Crystal  Space group  Case  Theory  Result  experimental value
monoclinic Br5Hg2Tl  P21/m  -  r2SCAN+rVV10  density ρ 6.61 g cm⁻³; decomposition energy ΔEd (compound minus competing phases) 25 meV/atom; cohesive energy of the solid 2.04 eV per atom  -
monoclinic Cd3GaSb3  Cc  -  r2SCAN+rVV10  density ρ 6.18 g cm⁻³; decomposition energy ΔEd (compound minus competing phases) 82 meV/atom; cohesive energy of the solid 2.22 eV per atom; density of states at the Fermi energy 0.04 per eV per atom  -
hexagonal AsCoFe  P-62m  -  DFT (PBE)  density ρ 8.50 g cm⁻³; decomposition energy ΔEd (compound minus competing phases) 65 meV/atom; cohesive energy of the solid 4.43 eV per atom; density of states at the Fermi energy 0.63 per eV per atom  -
hexagonal CuPaSi  P63/mmc  -  r2SCAN meta-GGA  density ρ 9.79 g cm⁻³; decomposition energy ΔEd (compound minus competing phases) -41 meV/atom; cohesive energy of the solid 5.45 eV per atom; density of states at the Fermi energy 0.42 per eV per atom  -
rhombohedral CoIn2MnO6  R3  -  r2SCAN+U  density ρ 6.59 g cm⁻³; decomposition energy ΔEd (compound minus competing phases) 50 meV/atom  -
Li8AlAs  P63mc  -  DFT (PBE)  density ρ 1.55 g cm⁻³; decomposition energy ΔEd (compound minus competing phases) 43 meV/atom; cohesive energy of the solid 2.22 eV per atom; density of states at the Fermi energy 0.36 per eV per atom  -
orthorhombic AsCd3I3  Amm2  -  r2SCAN+rVV10  density ρ 5.11 g cm⁻³; cohesive energy of the solid 2.12 eV per atom  -
hexagonal S10Ti9  P-6m2  -  DFT (PBE)  density ρ 4.10 g cm⁻³; decomposition energy ΔEd (compound minus competing phases) 45 meV/atom; cohesive energy of the solid 5.56 eV per atom; density of states at the Fermi energy 0.51 per eV per atom  -
orthorhombic Br5KMnRb  Pmmm  -  r2SCAN+U  density ρ 3.39 g cm⁻³; decomposition energy ΔEd (compound minus competing phases) 51 meV/atom  -
Ag2S  Fd-3m  -  r2SCAN+rVV10  density ρ 7.49 g cm⁻³; decomposition energy ΔEd (compound minus competing phases) 11 meV/atom; cohesive energy of the solid 3.24 eV per atom; density of states at the Fermi energy 0.02 per eV per atom  Ag2S (P21/c): cohesive energy = 3.03 eV per atom (heats of formation); Ag2S (acanthite, P21/c): density = 7.22 g/cm³ (measured density)
orthorhombic BaSb2Zn  Imm2  -  r2SCAN meta-GGA  density ρ 6.05 g cm⁻³; decomposition energy ΔEd (compound minus competing phases) 0 meV/atom; cohesive energy of the solid 2.91 eV per atom; density of states at the Fermi energy 0.07 per eV per atom  BaSb2Zn (SrZnBi2 type, I4/mmm): density = 6.12 g/cm³ (single crystal, X-ray density, X-ray diffraction)
RaPaUO6  P4/nmm  -  r2SCAN+U  density ρ 8.02 g cm⁻³; decomposition energy ΔEd (compound minus competing phases) 21 meV/atom  -
trigonal InMg2SbTe2  P3m1  -  r2SCAN meta-GGA  density ρ 4.34 g cm⁻³; decomposition energy ΔEd (compound minus competing phases) 38 meV/atom; cohesive energy of the solid 2.90 eV per atom  -
tetragonal CoK3O4  I-42m  -  r2SCAN meta-GGA  density ρ 2.77 g cm⁻³; cohesive energy of the solid 3.68 eV per atom  -
trigonal AlCaI2Te  P3m1  treated as non-magnetic  r2SCAN+rVV10  density ρ 4.13 g cm⁻³; cohesive energy of the solid 3.53 eV per atom  -
rhombohedral F18Li3Ni4  R3  -  r2SCAN+U  density ρ 3.78 g cm⁻³; decomposition energy ΔEd (compound minus competing phases) 23 meV/atom  -
SnS2O7  Cc  -  DFT (PBE)  density ρ 2.73 g cm⁻³; decomposition energy ΔEd (compound minus competing phases) 25 meV/atom; cohesive energy of the solid 4.37 eV per atom  -
CaFeO3  R3  -  r2SCAN meta-GGA  density ρ 4.10 g cm⁻³; decomposition energy ΔEd (compound minus competing phases) 109 meV/atom; cohesive energy of the solid 5.22 eV per atom  -
Cu2MoO4  C2/c  -  r2SCAN+rVV10  density ρ 5.62 g cm⁻³; decomposition energy ΔEd (compound minus competing phases) 39 meV/atom; cohesive energy of the solid 5.08 eV per atom  -
orthorhombic Fe2NNi  C2221  -  r2SCAN meta-GGA  density ρ 7.44 g cm⁻³; decomposition energy ΔEd (compound minus competing phases) 108 meV/atom; cohesive energy of the solid 4.71 eV per atom; density of states at the Fermi energy 0.48 per eV per atom  -
monoclinic B2Re2W3  C2/c  treated as non-magnetic  r2SCAN meta-GGA  density ρ 17.76 g cm⁻³; cohesive energy of the solid 7.51 eV per atom; density of states at the Fermi energy 0.42 per eV per atom  -
trigonal Fe4PRh  P-3m1  -  r2SCAN meta-GGA  density ρ 8.32 g cm⁻³; decomposition energy ΔEd (compound minus competing phases) 148 meV/atom; cohesive energy of the solid 4.73 eV per atom; density of states at the Fermi energy 0.49 per eV per atom  -
brannerite (O6Ti2U)  -  -  DFT (PBE)  density ρ 6.29 g cm⁻³; decomposition energy ΔEd (compound minus competing phases) 12 meV/atom; cohesive energy of the solid 7.06 eV per atom; density of states at the Fermi energy 0.83 per eV per atom  density = 6.35 g/cm³ (brannerite, single crystal)
trigonal N3ReSiW3  P-3m1  -  r2SCAN meta-GGA  density ρ 13.95 g cm⁻³; decomposition energy ΔEd (compound minus competing phases) 120 meV/atom; cohesive energy of the solid 6.79 eV per atom; density of states at the Fermi energy 0.22 per eV per atom  -
cubic Be4CoSi  F-43m  -  DFT (PBE)  density ρ 3.99 g cm⁻³; decomposition energy ΔEd (compound minus competing phases) 14 meV/atom; cohesive energy of the solid 4.28 eV per atom; density of states at the Fermi energy 0.29 per eV per atom  -
trigonal S3Ta2  P-31m  -  r2SCAN+rVV10  density ρ 8.69 g cm⁻³; cohesive energy of the solid 6.40 eV per atom; density of states at the Fermi energy 0.24 per eV per atom  -
cubic Cs2S3Se2Sn2  P-43m  -  r2SCAN+rVV10  density ρ 3.39 g cm⁻³; cohesive energy of the solid 3.44 eV per atom  -
tetragonal CuGa2VZn2  P4/nmm  -  r2SCAN meta-GGA  density ρ 7.82 g cm⁻³; decomposition energy ΔEd (compound minus competing phases) 40 meV/atom; cohesive energy of the solid 3.02 eV per atom; density of states at the Fermi energy 0.23 per eV per atom  -
monoclinic Li2N3VY  C2/m  -  r2SCAN+rVV10  density ρ 3.90 g cm⁻³; cohesive energy of the solid 5.05 eV per atom  -
tetragonal P2S2Se  P43212  -  r2SCAN meta-GGA  density ρ 2.25 g cm⁻³; decomposition energy ΔEd (compound minus competing phases) 57 meV/atom; cohesive energy of the solid 3.16 eV per atom  -
hexagonal BePdSc  P63/mmc  treated as non-magnetic  r2SCAN meta-GGA  density ρ 5.71 g cm⁻³; cohesive energy of the solid 4.51 eV per atom; density of states at the Fermi energy 0.66 per eV per atom  -
CaGeO3 perovskite  Pnma  -  r2SCAN meta-GGA  density ρ 5.15 g cm⁻³; decomposition energy ΔEd (compound minus competing phases) 65 meV/atom; cohesive energy of the solid 5.37 eV per atom  density = 5.17 g/cm³ (perovskite)